compound; symmetry; functional; result
V5Cr4Au; P4/mmm; r2SCAN meta-GGA; "reflection dip wavelength λ_dip 660 nm; R at the reflectance dip 50 %"
monoclinic Ga2CrCl8; C2/m, monoclinic; r2SCAN+U+rVV10; V/N 26.1 Å3/atom